compound  theory  remark  result
Ca₂SnO₄ (111) (Pbam)/CuGaSe₂ (101) (I4̄2d)  r2SCAN+rVV10 with HSE06 band edges  -  valence offset (film less substrate) -2.55 eV; conduction offset (film less substrate) 0.560 eV
TiW (100) (Fd3̄m) [bcc (100)] on a SrO (100) (Fm3̄m) substrate  r2SCAN+rVV10  -  shortest distance across 2.02 Å; interface dipole 3.28 eV
Al (111) (Fm3̄m) on an Ag₂BaSnSe₄ (001) (I222) substrate, coincidence cell 3  r2SCAN+rVV10  this method failed a lab check: work of separation  work of separation 0.888 J/m²
MgGeP₂ (001) (I4̄2d)/SrO (100) (Fm3̄m)  r2SCAN+rVV10 with HSE06 band edges  -  valence offset (film less substrate) 1.11 eV; conduction offset (film less substrate) -1.58 eV